DFT results

At the r²SCAN on r²SCAN+rVV10 geometries level, a surface Ir atom (bonded to 9 Ir, and to Cl of the adsorbate; level with the adsorbate-free surface's top heavy atom; one of 3 alike) beside reacted SiMe3Cl (split into C3H9Si (on Ir) and Cl (on Ir)) on adsorbate-free Ir (111) facet (adsorbate coverage of 0.98 per nm²) (remark: other products may be lower) shows a Bader charge on Ir in the ground state of 0.04 e and a Bader atomic charge q(Ir) in the core-hole final state, hole charge counted of -0.11 e.